DFT results

DFT-LDA predicts that Ag2HgGeS2Te2 [C2] (-4.5% uniaxial strain along [010]) has a ΔE vs. the undeformed cell of 3.846 meV per atom and an applied uniaxial stress (σ > 0 for tension) of -0.989 GPa.

r2SCAN meta-GGA predicts that BaGaAlSe4 [P4/nbm] (-0.75% biaxial strain in the (001) plane) has a ΔE vs. the undeformed cell of 0.623 meV per atom and an average of the two in-plane principal stresses (tension taken as positive) of -0.461 GPa.

DFT (PBEsol) gives Al2GaN3 [No. 71] (uniaxial strain ε = -1.6% along [010]) a ΔE vs. the undeformed cell of 2.319 meV per atom and an applied uniaxial stress (σ > 0 for tension) of -5.370 GPa.

DFT-LDA predicts that GaN (sheared by +4.5% between the [0001] and [1-100] axes) has a ΔE vs. the undeformed cell of 6.579 meV per atom and a shear component of the stress tensor of 4.069 GPa.